Calculated properties

| Crystal | Symmetry | System | Theory | Calculated smallest direct gap [eV] |
|---|---|---|---|---|
| BaCaPb | Pnma | at 4 GPa | ωB97X | 3.865 |